First-principles data

intermetallic BaAg$_{2}$Sn$_{3}$ (space group #191)
functional: GGA-PBEsol
lowest zone-center optical phonon frequency (negative if imaginary): 34.07 cm-1

Cu3Au-type Mn$_{3}$Ge, [001] axis strained uniaxially by -1.2%
functional: CHGNet 0.3.0 (machine-learned potential)
lowest zone-center optical phonon frequency (negative if imaginary): -87.00 cm-1

Ga2In2AlN5 (space group R-3m)
functional: r²SCAN
lowest zone-center optical phonon frequency (negative if imaginary): 84.97 cm-1

intermetallic Rh$_{2}$Sn$_{3}$Pb (space group #42), external pressure of 3 GPa
functional: r²SCAN
lowest zone-center optical phonon frequency (negative if imaginary): 85.38 cm-1

stannite copper cadmium tin sulfide, uniaxially strained by +2.4% along [001], zero transverse strain
functional: GGA-PBEsol
lowest zone-center optical phonon frequency (negative if imaginary): 63.39 cm-1

AlInSbBi (space group #25), (010) in-plane biaxial strain of -2.4%, no out-of-plane cell relaxation
functional: GGA-PBEsol
lowest zone-center optical phonon frequency (negative if imaginary): 19.89 cm-1

SrCaPt3Zn (space group R3m), at 15 GPa
functional: GGA-PBEsol
lowest zone-center optical phonon frequency (negative if imaginary): 81.75 cm-1

ZnGaAlS$_{2}$O$_{2}$ (space group #5), +1% isotropic strain within the (001) plane
functional: HSE
lowest zone-center optical phonon frequency (negative if imaginary): 107.2 cm-1

In$_{4}$Al$_{2}$NSbAs$_{4}$ (space group #6), uniaxially strained by +1.5% along [100], zero transverse strain
functional: r²SCAN
lowest zone-center optical phonon frequency (negative if imaginary): 37.76 cm-1

wurtzite magnesium telluride, [11$\bar{2}$0] axis strained uniaxially by -2%
functional: r²SCAN
lowest zone-center optical phonon frequency (negative if imaginary): 40.19 cm-1
mean high-frequency relative permittivity: 4.959
long-wavelength index of refraction (isotropic average): 2.227

Ga$_{5}$Al$_{2}$P$_{3}$Sb$_{4}$ (space group #160), +1.5% isotropic strain within the (0001) plane
functional: GGA-PBEsol
lowest zone-center optical phonon frequency (negative if imaginary): 29.36 cm-1

ordered Hg$_{0.75}$Zn$_{0.25}$Se (space group #160), -1% isotropic strain within the (11$\bar{2}$0) plane
functional: r²SCAN
lowest zone-center optical phonon frequency (negative if imaginary): 15.77 cm-1

ordered In$_{0.5}$Ga$_{0.5}$P$_{0.25}$Sb$_{0.75}$ (space group #8), external pressure of 1.5 GPa
functional: r²SCAN
lowest zone-center optical phonon frequency (negative if imaginary): 38.44 cm-1

L12-ordered Fe$_{3}$Pt, -2.4% isotropic strain within the (110) plane
functional: HSE
lowest zone-center optical phonon frequency (negative if imaginary): 89.49 cm-1

Ga$_{2}$AlBN$_{4}$ (space group #156)
functional: HSE
lowest zone-center optical phonon frequency (negative if imaginary): 117.9 cm-1

AgHTe (space group #11)
functional: GGA-PBEsol
lowest zone-center optical phonon frequency (negative if imaginary): 63.00 cm-1

intermetallic ScZrRhCu (space group #216), external pressure of 3 GPa
functional: GGA-PBEsol
lowest zone-center optical phonon frequency (negative if imaginary): 96.09 cm-1

intermetallic Zr$_{2}$CuSn (space group #123), lattice parameters set to Ti$_{2}$CuSn values
functional: GGA-PBEsol
lowest zone-center optical phonon frequency (negative if imaginary): 160.4 cm-1

Mg$_{2}$CaBN$_{3}$ (space group #194), (0001) in-plane biaxial strain of -1.5%, no out-of-plane cell relaxation
functional: GGA-PBEsol
lowest zone-center optical phonon frequency (negative if imaginary): 43.26 cm-1

Ga7As2Sb5 (space group R3m)
functional: PET-OMAD-S+D3(BJ) (machine-learned potential)
lowest zone-center optical phonon frequency (negative if imaginary): 25.43 cm-1
isotropic average of the lattice thermal conductivity tensor at room temperature: 14.79 W/(m K)
phonon thermal conductivity perpendicular to the c-axis at room temperature: 15.58 W/(m K)
c-axis lattice thermal conductivity at room temperature: 13.20 W/(m K)
orientation-averaged phonon thermal conductivity at room temperature for isotopically pure material: 15.04 W/(m K)

Al4GeHfO10 (space group Amm2), at 5 GPa
functional: GGA-PBEsol
lowest zone-center optical phonon frequency (negative if imaginary): 122.8 cm-1

Ni3PdIn4 (space group Im-3m)
functional: r²SCAN
lowest zone-center optical phonon frequency (negative if imaginary): 52.27 cm-1

ordered ZnS$_{0.25}$Se$_{0.25}$Te$_{0.5}$ (space group #8), [010] axis strained uniaxially by +3%
functional: GGA-PBEsol
lowest zone-center optical phonon frequency (negative if imaginary): 47.72 cm-1

HfSn4S3Se7 (space group P3m1)
functional: rVV10
lowest zone-center optical phonon frequency (negative if imaginary): 13.11 cm-1

Ni2Si3 (space group P63/mmc)
functional: PET-OMat-S (machine-learned potential)
lowest zone-center optical phonon frequency (negative if imaginary): 93.56 cm-1

ordered ScSi$_{0.5}$Ge$_{0.5}$ (space group #38), under +3.38% shear between [010] and [001]
functional: GGA-PBEsol
lowest zone-center optical phonon frequency (negative if imaginary): 148.8 cm-1

calcium nickel boride (CaNi$_{3}$B) (space group #99)
functional: optPBE-vdW
lowest zone-center optical phonon frequency (negative if imaginary): 160.9 cm-1

ordered Hf$_{1.5}$Ti$_{0.5}$Rh (space group #99)
functional: PET-OMAD-S (machine-learned potential)
lowest zone-center optical phonon frequency (negative if imaginary): 63.95 cm-1

antiperovskite Sc$_{3}$InN, uniaxially strained by -3.6% along [110], zero transverse strain
functional: HISS
lowest zone-center optical phonon frequency (negative if imaginary): 161.7 cm-1

intermetallic Zn$_{3}$In (space group #139)
functional: r²SCAN
lowest zone-center optical phonon frequency (negative if imaginary): 30.46 cm-1

intermetallic TaPt (space group #129)
functional: r²SCAN
lowest zone-center optical phonon frequency (negative if imaginary): 112.3 cm-1

intermetallic Nb$_{4}$Ta$_{3}$Mo$_{2}$ (space group #164)
functional: PET-OMAD-S (machine-learned potential)
lowest zone-center optical phonon frequency (negative if imaginary): 69.72 cm-1